Computed values

A silicon interstitial in cubic BN was studied in DD-RSH-CAM (remark: the guest may have taken a host atom's site), where its distance from the Si atom to its nearest neighbour, N (charge +2) equals 1.68 Å and its distance from the Si atom to its nearest neighbour, N (charge 0) equals 1.72 Å.